{"formula": "TaMo", "sg": "C2/m, #12", "xc": "DFT (r2SCAN)", "a-axis lattice constant [Å]": 9.695, "b [Å]": 4.538, "unit-cell edge length c [Å]": 5.525, "D_calc [g/cc]": 13.76, "mean NN distance [Å]": 2.749, "β (conventional cell) [deg]": 124.4}
{"formula": "CaFeGe2", "sg": "Cmcm", "xc": "DFT (PBEsol)", "calculated bandgap [eV]": 0.0}
{"formula": "Sr2CoPO6", "sg": "Fm-3m, #225", "xc": "PBEsol+DMFT", "largest local d moment surviving at long times in the paramagnet [μB]": 3.724, "max. d-shell μ_inst [μB]": 3.756}
{"formula": "LaAlCl6", "sg": "C2, #5", "xc": "r²SCAN+D3(BJ)", "remark": "doubtful", "hole eff. mass (directional harmonic avg.) [mₑ]": 1.949}
{"formula": "SrCa2MoN4", "sg": "Pmn21", "xc": "DFT (PBEsol)", "median energy of optical transitions [eV]": 5.645}
{"formula": "manganese distannide (MnSn2)", "sg": "P4/mmm, #123", "measured": "MnSn2 (tetragonal, I4/mcm): formation enthalpy -27.4 kJ/mol (298 K)", "xc": "RPA@PBEsol", "remark": "not the ground state; doubtful: it includes the strain energy of another functional's geometry", "formation energy per atom [eV atom⁻¹]": 0.1}
{"formula": "TaAlSi", "sg": "P3_112, #151", "xc": "hybrid DFT (HSE06)", "formation energy per atom [eV atom⁻¹]": -0.4}
{"formula": "MnCoP", "sg": "P4/nmm", "xc": "MACE-MPA-0 (machine-learned potential)", "remark": "without LO-TO splitting", "highest-frequency Γ mode without LO–TO splitting [cm^-1]": 391}